Computed values

crystal & case & functional & remark & lowest principal value of the force dipole tensor at defect charge q = 0 (positive when it dilates the crystal) [eV] & median of the three elastic dipole tensor eigenvalues for the defect with charge 0 (positive when the crystal tends to expand) [eV] & largest eigenvalue of the defect force-dipole tensor at charge 0 (positive when the defect expands the lattice) [eV] \\
\hline
alpha-quartz GeO$_2$ & pair made of a P-on-Ge substitution and an Y-on-Ge substitution, lowest formation energy configuration for each q & HSE06 hybrid DFT & not checked against measurements & -1.2 & 3.9 & 9.7 \\